Formula; System; Method; Remark; Molecular adsorption energy (negative if bound) [eV]
amorphous MoO3 with 4.1 × 10¹⁴ OH/cm² (model of Mo native oxide); "bis(ethylcyclopentadienyl)ruthenium adsorbed on a full inhibitor layer of ethanol (bound by EtOH + OH* → C2H5O* + H2O; 3.4 per nm²), in-plane cell area 1.46 nm²"; rev-vdW-DF2//r2SCAN+rVV10; "not checked against measurements; its electronic state is in doubt; one patch of a glass that a learned potential made"; -0.88
Ru(0001) with a (2×2) overlayer of 0.25 ML O in hcp hollow sites; "tricarbonyl(trimethylenemethane)ruthenium adsorbed on a full inhibitor layer of (dimethylamino)trimethylsilane (bound by SiMe3(NMe2) → SiC3H9* + C2H6N*; 1.1 per nm²), in-plane cell area 1.76 nm²"; optB88-vdW//r2SCAN+rVV10; "not checked against measurements; the inhibitors move aside, over an unknown barrier"; -1.37
bare amorphous Al2O3; "tetrakis(dimethylamido)hafnium adsorbed on a full inhibitor layer of aniline (bound by aniline → C6H6N* + H*; 2.7 per nm²), 1.11 nm² cell"; r2SCAN+rVV10; "not checked against measurements; one patch of a glass that a learned potential made"; -1.21
pristine TiN(100); "(1,3-cyclohexadiene)(p-cymene)ruthenium adsorbed on a full inhibitor layer of bis(dimethylamino)dimethylsilane (bound by SiMe2(NMe2)2 → SiC4H12N* + C2H6N*; 1.1 per nm²), less one molecule per cell,, in-plane cell area 1.78 nm²"; rev-vdW-DF2//r2SCAN+rVV10; not checked against measurements; -1.13
OH-terminated amorphous HfO2 (6.7 OH nm⁻²); "tetraisopropoxohafnium adsorbed on a full inhibitor layer of acetic acid (bound by AcOH + OH* → C2H3O2* + H2O; 6.7 per nm²), in-plane cell area 1.19 nm²"; rev-vdW-DF2//r2SCAN+rVV10; "not checked against measurements; crowded by its periodic images; one patch of a glass that a learned potential made"; -0.94
Mo(110), with half a layer of O in threefold hollows (2×1); "tricarbonyl(trimethylenemethane)ruthenium adsorbed on a full inhibitor layer of (dimethylamino)trimethylsilane (bound by SiMe3(NMe2) → SiC3H9* + C2H6N*; 1.1 per nm²), less one molecule per cell,, 1.82 nm² cell"; r2SCAN+rVV10; not checked against measurements; -0.80
OH-terminated wz-CoO(0001), 5.7 bridge-bonded OH per nm², a model for cobalt's native oxide; "MoO2Cl2 adsorbed on a full inhibitor layer of acetylacetone (enol) (bound by Hacac + OH* → C5H7O2* + H2O; 2.8 per nm²), in-plane cell area 1.40 nm²"; rev-vdW-DF2//r2SCAN+rVV10; "not checked against measurements; includes a rearrangement of the surface; this method nearly closes the oxide's gap"; -2.30
W(110) (clean surface); "H2O adsorbed on a full inhibitor layer of ethanethiol (bound by EtSH → C2H5S* + ½ H2; 6.1 per nm²), in-plane cell area 1.48 nm²"; rev-vdW-DF2//r2SCAN+rVV10; r2SCAN+rVV10 missed its lab check on layers' densities and losses; -0.11
amorphous Si3N4 with 4.3×10¹⁴ cm⁻² NH2 and 4.3×10¹⁴ cm⁻² NH; "bis(ethylcyclopentadienyl)ruthenium adsorbed on a full inhibitor layer of 1,2-ethanedithiol (bound by ethanedithiol + NH2* → C2H5S2* + NH3; 3.4 per nm²), in-plane cell area 1.16 nm²"; r2SCAN+rVV10; "not checked against measurements; crowded by its periodic images; one patch of a glass that a learned potential made; the reference layer relaxed to a lower form; the slab has a lower form"; -0.76
bare cubic TaN(100), distorted; (cyclopentadienyl)trimethoxohafnium adsorbed, 1.54 nm² cell; rev-vdW-DF2//r2SCAN+rVV10; "not checked against measurements; a structure isn't fully relaxed; its electronic state is in doubt; the ideal slab's distortion is peculiar to this cell"; -3.92
amorphous SiO2 with 4.1 OH per nm²; "dicarbonyl(methylcyclopentadienyl)(nitrosyl)molybdenum adsorbed on a full inhibitor layer of acetic acid (bound by AcOH + OH* → C2H3O2* + H2O; 3.4 per nm²), less one molecule per cell,, 1.45 nm² cell"; rev-vdW-DF2//r2SCAN+rVV10; "not checked against measurements; one patch of a glass that a learned potential made; the slab has a lower form"; -0.63
Cu(100) (clean surface); "MoCl5 adsorbed on a full inhibitor layer of (dimethylamino)trimethylsilane (bound by SiMe3(NMe2) → SiC5H14N* + ½ H2; 2.0 per nm²), less one molecule per cell,, in-plane cell area 1.01 nm²"; optB88-vdW//r2SCAN+rVV10; not checked against measurements; -3.61